Computed values

Formula & System & Functional & Remark & Result \\
\hline
glassy Y₂Si₂O₇ & one N2 molecule, at one cell's bottleneck, in a ring of 4 Y, 2 Si and 6 O atoms, centred 1.15 Å from the nearest atom of the undisturbed glass, closest contact N to O 2.32 Å & transition-state theory on r2SCAN+rVV10 & not checked against measurements; a learned potential made the glass; bonds of the glass change; a lower path may be missing; uncertain by an order of magnitude or more; a real film may be far more permeable & log10 of the permeability in mol/(m s Pa) (that cell's, dilute gas, 25 °C) -71.1; log10 of the permeability in mol/(m s Pa) (that cell's, dilute gas, 200 °C) -50.6; log10 of the permeability in mol/(m s Pa) (that cell's, dilute gas, 400 °C) -40.2; log10 of the permeability in mol/(m s Pa) (that cell's, dilute gas, 900 °C) -29.6 \\
amorphous ZrSiO4 & one Ar atom, at one cell's bottleneck, in a ring of 3 Zr, 3 Si and 6 O atoms, centred 0.77 Å from the nearest atom of the undisturbed glass, closest contact Ar to O 2.54 Å & transition-state theory on r2SCAN+rVV10 & not checked against measurements; a learned potential made the glass; bonds of the glass change; uncertain by an order of magnitude or more; a real film may be far more permeable & log10 of the permeability in mol/(m s Pa) (that cell's, dilute gas, 25 °C) -80.6; log10 of the permeability in mol/(m s Pa) (that cell's, dilute gas, 200 °C) -56.1; log10 of the permeability in mol/(m s Pa) (that cell's, dilute gas, 400 °C) -43.7; log10 of the permeability in mol/(m s Pa) (that cell's, dilute gas, 900 °C) -31.1 \\
a-SiBCN (8 at.% H, Si₂₈B₂₄N₅₄C₈H₁₀ supercell) & one NO molecule & transition-state theory on r2SCAN+rVV10 & not checked against measurements; the glass is a bond-switching model; the search can miss sites where the gas takes an electron or reacts; may hold only below about 10^4 Pa; for the intact gas, which may also react with the glass; may be too low, as a cell with no path isn't counted; uncertain by an order of magnitude or more; a real film may be far more permeable; in some cells what the saddle joins is unconfirmed, or the barrier is only a lower bound for its path, or the top is approximate, as no saddle converged & log10 of the permeability in mol/(m s Pa) (dilute gas, 25 °C, median over 4 cells) -28.5 \\
a-SiOₓ (x = 1.75, Si₄₀O₇₀ model) & one triplet O2 molecule & transition-state theory on PBE0-D3(BJ) on r2SCAN+rVV10 geometries & not checked against measurements; the glass is a bond-switching model; the search can miss sites where the gas takes an electron or reacts; may hold only below about 10^5 Pa; uncertain by an order of magnitude or more; a real film may be far more permeable & log10 of the permeability in mol/(m s Pa) (dilute gas, 25 °C, median over 5 cells) -31.5 \\
glassy Hf₂Si₂O₅N₂ & one triplet O2 molecule & transition-state theory on rev-vdW-DF2 on r2SCAN+rVV10 geometries & not checked against measurements; a learned potential made the glass; the search can miss sites where the gas takes an electron or reacts; for the intact gas, which may also react with the glass; may be too low, as a cell with no path isn't counted; uncertain by an order of magnitude or more; a real film may be far more permeable; in some cells what the saddle joins is unconfirmed, or the gas is partly an ion, which semilocal DFT favours, or some of the gas's spin passes to the glass, or the top is approximate, as no saddle converged & log10 of the permeability in mol/(m s Pa) (dilute gas, 25 °C, median over 4 cells) -55.4; log10 of the permeability in mol/(m s Pa) (dilute gas, 200 °C, median over 4 cells) -40.8; log10 of the permeability in mol/(m s Pa) (dilute gas, 400 °C, median over 4 cells) -33.4; log10 of the permeability in mol/(m s Pa) (dilute gas, 900 °C, median over 4 cells) -25.7 \\
glassy Sc₂O₃ & one H2 molecule, at one cell's bottleneck, in a ring of 4 Sc and 4 O atoms, centred 1.6 Å from the nearest atom of the undisturbed glass, closest contact H to O 1.69 Å & transition-state theory on r2SCAN+rVV10 & not checked against measurements; a learned potential made the glass; for the intact gas, which may also react with the glass; the top is approximate, as no saddle converged; uncertain by an order of magnitude or more; a real film may be far more permeable & log10 of the permeability in mol/(m s Pa) (that cell's, dilute gas, 25 °C) -41.1; log10 of the permeability in mol/(m s Pa) (that cell's, dilute gas, 200 °C) -31.0; log10 of the permeability in mol/(m s Pa) (that cell's, dilute gas, 400 °C) -25.9 \\
glassy HfAl₂O₅ & one triplet O2 molecule, at one cell's bottleneck, in a ring of 3 Al, 2 Hf and 5 O atoms, centred 1.55 Å from the nearest atom of the undisturbed glass, closest contact O to Al 2.09 Å & transition-state theory on r2SCAN+rVV10 & not checked against measurements; a learned potential made the glass; bonds of the glass change; the search can miss sites where the gas takes an electron or reacts; for the intact gas, which may also react with the glass; the gas is partly an ion, which semilocal DFT favours; the barrier is only a lower bound for its path; a lower path may be missing; uncertain by an order of magnitude or more; a real film may be far more permeable & log10 of the permeability in mol/(m s Pa) (that cell's, dilute gas, 25 °C) -74.9; log10 of the permeability in mol/(m s Pa) (that cell's, dilute gas, 200 °C) -53.0; log10 of the permeability in mol/(m s Pa) (that cell's, dilute gas, 400 °C) -41.9 \\
amorphous LaAlO3 & one Ar atom, at one cell's bottleneck, in a ring of 1 Al, 3 La and 4 O atoms, centred 1.14 Å from the nearest atom of the undisturbed glass, closest contact Ar to O 2.52 Å & transition-state theory on r2SCAN+rVV10 & not checked against measurements; a learned potential made the glass; bonds of the glass change; uncertain by an order of magnitude or more; a real film may be far more permeable & log10 of the permeability in mol/(m s Pa) (that cell's, dilute gas, 25 °C) -77.0; log10 of the permeability in mol/(m s Pa) (that cell's, dilute gas, 200 °C) -53.8; log10 of the permeability in mol/(m s Pa) (that cell's, dilute gas, 400 °C) -42.1 \\
glassy SnO₂ & one H2O molecule & transition-state theory on PBE0-D3(BJ) on r2SCAN+rVV10 geometries & not checked against measurements; a learned potential made the glass; for the intact gas, which may also react with the glass; may be too low, as a cell with no path isn't counted; uncertain by an order of magnitude or more; a real film may be far more permeable; in some cells the barrier is only a lower bound for its path & log10 of the permeability in mol/(m s Pa) (dilute gas, 200 °C, median from one cell) -46.1; log10 of the permeability in mol/(m s Pa) (dilute gas, 400 °C, median from one cell) -37.2 \\
glassy MgSiO₃ & one Kr atom & transition-state theory on r2SCAN+rVV10 & not checked against measurements; a learned potential made the glass; uncertain by an order of magnitude or more; a real film may be far more permeable; in some cells a lower path may be missing, or counted from a lower form of the glass, or one of the path's saddles is unconfirmed, so the barrier may be too low & log10 of the permeability in mol/(m s Pa) (dilute gas, 25 °C, median over 5 cells) -85.7; log10 of the permeability in mol/(m s Pa) (dilute gas, 200 °C, median over 5 cells) -59.4; log10 of the permeability in mol/(m s Pa) (dilute gas, 400 °C, median over 5 cells) -46.1; log10 of the permeability in mol/(m s Pa) (dilute gas, 900 °C, median over 5 cells) -32.6 \\
amorphous WO3 & one Ar atom & transition-state theory on r2SCAN on r2SCAN+rVV10 geometries & not checked against measurements; a learned potential made the glass; its cells are open ones, with large voids; may hold only below about 10^5 Pa; uncertain by an order of magnitude or more; a real film may be far more permeable; in some cells one of the path's saddles is unconfirmed, so the barrier may be too low, or a lower path may be missing, or the top is approximate, as no saddle converged & log10 of the permeability in mol/(m s Pa) (dilute gas, 25 °C, median over 3 cells) -14.2 \\
glassy CaMgSi₂O₆ & one He atom & transition-state theory on r2SCAN+rVV10 & not checked against measurements; a learned potential made the glass; uncertain by an order of magnitude or more; a real film may be far more permeable; in some cells what the saddle joins is unconfirmed, or the barrier is only a lower bound for its path & log10 of the permeability in mol/(m s Pa) (dilute gas, 25 °C, median over 5 cells) -28.3; log10 of the permeability in mol/(m s Pa) (dilute gas, 200 °C, median over 5 cells) -22.7; log10 of the permeability in mol/(m s Pa) (dilute gas, 400 °C, median over 5 cells) -19.9; log10 of the permeability in mol/(m s Pa) (dilute gas, 900 °C, median over 5 cells) -17.1 \\
amorphous Nb2O5 & one H2O molecule, at one cell's bottleneck, in a ring of 5 Nb and 5 O atoms, centred 1.65 Å from the nearest atom of the undisturbed glass, closest contact H to O 2.17 Å & transition-state theory on r2SCAN+rVV10 & not checked against measurements; a learned potential made the glass; bonds of the glass change; may hold only below about 10^-8 Pa; for the intact gas, which may also react with the glass; one of the path's saddles is unconfirmed, so the barrier may be too low; a lower path may be missing; uncertain by an order of magnitude or more; a real film may be far more permeable & log10 of the permeability in mol/(m s Pa) (that cell's, dilute gas, 25 °C) -23.9 \\
glassy Al₂SiO₅ & one Ne atom & transition-state theory on PBE0-D3(BJ) on r2SCAN+rVV10 geometries & not checked against measurements; a learned potential made the glass; uncertain by an order of magnitude or more; a real film may be far more permeable & log10 of the permeability in mol/(m s Pa) (dilute gas, 25 °C, median over 5 cells) -44.4; log10 of the permeability in mol/(m s Pa) (dilute gas, 200 °C, median over 5 cells) -33.2; log10 of the permeability in mol/(m s Pa) (dilute gas, 400 °C, median over 5 cells) -27.5; log10 of the permeability in mol/(m s Pa) (dilute gas, 900 °C, median over 5 cells) -21.7 \\
amorphous La2Si2O7 & one Kr atom & transition-state theory on r2SCAN+rVV10 & not checked against measurements; a learned potential made the glass; uncertain by an order of magnitude or more; a real film may be far more permeable; in some cells a lower path may be missing, or the top is approximate, as no saddle converged, or what the saddle joins is unconfirmed, or one of the path's saddles is unconfirmed, so the barrier may be too low, or the energy may include a settling of the glass, or the gas only turns or shifts at the saddle & log10 of the permeability in mol/(m s Pa) (dilute gas, 25 °C, median over 5 cells) -71.3; log10 of the permeability in mol/(m s Pa) (dilute gas, 200 °C, median over 5 cells) -50.2; log10 of the permeability in mol/(m s Pa) (dilute gas, 400 °C, median over 5 cells) -39.6; log10 of the permeability in mol/(m s Pa) (dilute gas, 900 °C, median over 5 cells) -28.9 \\
glassy TiSi₂O₆ & one NH3 molecule, at one cell's bottleneck, in a ring of 1 Ti, 5 Si and 6 O atoms, centred 1.66 Å from the nearest atom of the undisturbed glass, closest contact H to O 1.76 Å & transition-state theory on r2SCAN+rVV10 & not checked against measurements; a learned potential made the glass; may hold only below about 10^-7 Pa; one of the path's saddles is unconfirmed, so the barrier may be too low; a lower path may be missing; uncertain by an order of magnitude or more; a real film may be far more permeable & log10 of the permeability in mol/(m s Pa) (that cell's, dilute gas, 25 °C) -22.9 \\
glassy GeS₂ & one NH3 molecule & transition-state theory on rev-vdW-DF2 on r2SCAN+rVV10 geometries & not checked against measurements; a learned potential made the glass; uncertain by an order of magnitude or more; a real film may be far more permeable; in some cells one of the path's saddles is unconfirmed, so the barrier may be too low, or a lower path may be missing, or the barrier is only a lower bound for its path, or the top is approximate, as no saddle converged & log10 of the permeability in mol/(m s Pa) (dilute gas, 200 °C, median over 5 cells) -15.2; log10 of the permeability in mol/(m s Pa) (dilute gas, 400 °C, median over 5 cells) -15.0 \\